| crystal | space group | case | method | remark | result |
|---|---|---|---|---|---|
| amorphous oxide of In and Zn in the atomic ratio 1:5 | - | O atom (bonded to 2 In and 1 Zn; 3.42 Å from the defect) at an O vacancy holding one H (charge -1; as H on metal; the missing O was bonded to 1 In and 3 Zn; nearest metals Zn at 1.9 Å, Zn at 2.0 Å, Zn at 2.1 Å, In at 2.6 Å and Zn at 3.1 Å) | HSE06 on r2SCAN geometries | such values missed their lab check; a learned potential made the glass; metals trap two of the electrons, and in HSE06 such forms are almost never as stable as charge +1 | quadrupole coupling C_Q of ¹⁷O 5.61 MHz |
| cubic GaAs | - | selenium atom occupying an arsenic lattice site complexed with a beryllium atom occupying a gallium lattice site, charge 0, atom: Se with 1 Be at 2.39 Å and 3 Ga at 2.55 Å, part of the defect | r2SCAN ΔSCF | such values missed their lab check, which had only other elements; one k-point can split like atoms by about 0.3 eV | core-level Se 3d binding-energy shift (relative to Se on As's site at charge +1) -0.32 eV; initial-state part of the Se 3d shift (relative to Se on As's site at charge +1) -0.37 eV; final-state (screening) part of the Se 3d shift (relative to Se on As's site at charge +1) 0.05 eV |
| reaction Cu(CH3)* → Cu* + CH3* on Al/Cu-terminated η2-CuAl(001) (axes b < c < a) | - | - | RPBE//rev-vdW-DF2 | this method puts whole depositions too far uphill | reaction energy (each species adsorbed separately) 0.03 eV |
| amorphous oxide of Ga and Zn in the atomic ratio 5:1 | - | Ga atom (bonded to 4 O; 3.54 Å from the defect) at interstitial H (charge -1; as H on metal; nearest metals Ga at 1.6 Å, Zn at 2.2 Å, Zn at 2.8 Å, Ga at 2.9 Å and Ga at 3.0 Å) | r²SCAN | such values missed their lab check; a learned potential made the glass; usually not the lowest form at this charge; the sign means little, as η is near 1 | quadrupole coupling C_Q of ⁷¹Ga 18.2 MHz; field-gradient asymmetry η 1 |
| Ni2Si | Pnma | Be migration by the vacancy mechanism, on Ni's site, paired with a vacancy of Ni, axes b < a < c | RPBE on r2SCAN geometries | not checked against measurements; activation energies built on it missed their lab check | migration barrier (along [010]) 0.99 eV; upper bound on the migration barrier (within the (001) plane) 1.23 eV; upper bound on the migration barrier (in all three dimensions) 1.24 eV; top of the highest hop in which the guest moves (above the lowest guest-vacancy pair) 0.99 eV |
| amorphous In-Ga-Zn-O (In:Ga:Zn = 2:1:1) | - | O atom (bonded to 1 In, 1 Ga and 1 Zn; 2.67 Å from the defect) at interstitial H (charge -1; as a hydroxyl; nearest metals Ga at 2.4 Å, In at 2.5 Å, Ga at 2.7 Å, Zn at 2.7 Å and In at 2.7 Å) | r²SCAN | such values missed their lab check; a learned potential made the glass; metals trap two of the electrons, and in HSE06 such forms are almost never as stable as charge +1; includes a lasting rearrangement of the glass | quadrupole coupling C_Q of ¹⁷O 5.48 MHz; field-gradient asymmetry η 0.33 |
| the reaction SiH2I2* → SiH2I* + I* on Ru/Si-terminated CsCl-type RuSi(110) precovered with 6.2 CO per nm² | - | 0.97 nm² cell | harmonic transition-state theory on r2SCAN+rVV10//rev-vdW-DF2 | the same calculation in rev-vdW-DF2 missed its lab check on clean surfaces' barriers; it may split as it lands; the saddle has no imaginary mode on a rigid slab | log10 of the forward rate constant in s⁻¹ (200 °C) -0.4; log10 of the forward rate constant in s⁻¹ (300 °C) 1.8; log10 of the forward rate constant in s⁻¹ (400 °C) 3.4 |
| HF-induced Hf–N bond rupture in the oxidized hafnium nitride surface model HfF3-NHHf(OH)3 under aqueous conditions | - | 3 additional explicit H₂O, etchant at 1 mol L⁻¹, path starting with binding of the new group at the metal center | ωB97M-V/C-PCM//B3LYP-D4 | this method missed its lab check; the change with temperature is unreliable; the metal has fewer neighbors than in many solids, so may react far more easily than its film; the metal may hold too few waters; ωB97M-V's barriers on metals are below measured ones; forms with a further bridge, which can be much lower, were left out | log10 of the Eyring rate per bond in s⁻¹ (80 °C, 1 mol/L of etchant) 0.8 |